Crystal, Symmetry, Method, Result
MgPd2Au5, Pbam, r2SCAN, optical reflectivity R at 450 nm 53 %; optical reflectivity R at 550 nm 58 %; optical reflectivity R at 633 nm 65 %; optical reflectivity R at 650 nm 67 %
Mn1 Nb1 O8 Ti2, #65, HSE06, calculated smallest direct gap 2.79 eV
Ge7 Sn1, #215, r2SCAN, "B/G 1.36; P-wave velocity V_P 4.91 km/s; transverse sound velocity 3.00 km/s; average sound velocity 3.31 km/s; Debye characteristic temperature 340 K; κ_ph,min 0.72 W/mK"
C2 Ho2 Re1, #62, r2SCAN, ε_2^inter(0.5 eV) 25; ε_2^inter(0.75 eV) 20; ε_2^inter(1 eV) 16; ε_2^inter(1.25 eV) 15; ε_2^inter(1.5 eV) 19; ε_2^inter(2 eV) 14
GdGaGe2O7, P21/c, HSE06, calculated band gap 5.0 eV
C14 Laves phase NbFe2, P63/mmc, r2SCAN, ε_2^inter(0.5 eV) 85; ε_2^inter(0.75 eV) 59; ε_2^inter(1 eV) 39; ε_2^inter(1.25 eV) 39; ε_2^inter(1.5 eV) 34; ε_2^inter(2 eV) 34
La2Ni3RuAs4, P-4m2, r2SCAN, mean-field critical temperature 177 K; Weiss constant θ 176 K
BaAs2S4, Cc, r2SCAN+rVV10, mean Bader charge on barium atoms 1.55 e; mean Bader charge on arsenic atoms 0.86 e; mean Bader charge on sulfur atoms -0.81 e
Np1 O6 Pb2 Tl2, #12, r2SCAN+U, first-neighbor distance r(Np–O) 1.99 Å; first-neighbor distance r(Pb–O) 2.34 Å; first-neighbor distance r(Tl–O) 2.65 Å
As4 Pd3 Sc1 Sr2, #115, r2SCAN, ρλ product along the least favorable axis 104 ×10⁻¹⁶ Ω m²
Co7 Fe1, #71, r2SCAN, ρλ product along the least favorable axis 8.20 ×10⁻¹⁶ Ω m²; current spin polarization 51 %
Au1 Nb3 Pd1, #107, r2SCAN, Nb 4d PDOS at E_F (states/eV/Nb atom) 0.62; Pd 4d PDOS at E_F (states/eV/Pd atom) 0.18; Au 5d PDOS at E_F (states/eV/Au atom) 0.089